Crystal & Space group & System & Method & Remark & Result \\
\hline
W3MoS2Se6 & P3m1 & -0.75% (0001) biaxial strain & GFN1-xTB (tight binding) & doubtful: it relaxed to a cell whose proportions differ from the given one's by over 8%; without LO-TO splitting & highest zone-center phonon frequency 441 cm⁻¹ \\
Ba2TlSbO6 & I4/m & at p = 4 GPa & HSE & - & computed smallest direct gap 1.829 eV \\
Pb2GeS2Se & I4/mmm & - & PET-MAD-S 1.6 (machine-learned potential) & - & formation energy -0.49 eV per atom \\
Pt2Se2ClF3 & P1 & same cell size and shape as Pt2Te2ClF3 & rVV10 & - & mean distance to the nearest neighbour 2.086 Å; mean distance from the Se site to its first shell of neighbours 1.899 Å \\
Cs2AlH5 & P4/mmm & - & SCAN & - & formation energy -0.33 eV per atom \\
CaSe2 & C2/m & - & r²SCAN & - & formation energy -1.38 eV per atom \\
BaAl2C2 & P-3m1 & - & RPA@r²SCAN & - & formation energy -0.15 eV per atom \\
SrHOI & P63mc & -3% biaxial strain in the (0001) plane & LDA & - & lowest optical phonon at the zone centre (negative if imaginary) 30.69 cm⁻¹; mean electronic relative permittivity 3.893; long-wavelength refractive index (mean over directions) 1.973; birefringence (extraordinary less ordinary index) -0.032 \\
Ti3Si5C8 & P3m1 & - & AK13 & - & mean electron effective mass 0.50 electron masses \\
PbSiCSn & R3m & - & HSE & without LO-TO splitting & highest zone-center phonon frequency 819 cm⁻¹ \\
MoGaAs & P4/nmm & - & HSE12s & - & computed band gap 0.00 eV \\
aluminum phosphate (AlPO4) & P21 & -2.4% (001) biaxial strain & PET-OMat-S (machine-learned potential) & without LO-TO splitting & highest zone-center phonon frequency 1229 cm⁻¹ \\